Simulation summary

coherent rutile TiO₂/GeO₂ multilayer with periodic (101) stacking, period of 2 + 1 cation planes, relaxed to zero stress | r²SCAN+rVV10 (remark: not checked against measurements) | E_form from 0.667 rutile-type TiO₂ + 0.333 rutile-type GeO₂: 67.3 meV per formula unit